Simulation summary

1. interstitial B at the coincidence interface of tetragonal MoSi2(110) with N-terminated wurtzite AlN(000-1), one solute atom per 0.71 nm², with AlN strained -2.8% and -3.1% to fit a 4:9 surface-cell match at 0.1° rotation: r2SCAN (remark: not checked against measurements; an idealized interface, with no sites tried inside the AlN; the fracture surfaces are metastable; the conductor would break within itself first) bulk-to-free-surface segregation energy of an interstitial solute, bulk MoSi2 to MoSi2 fracture surface (negative ⇒ segregation favoured) -2.74 eV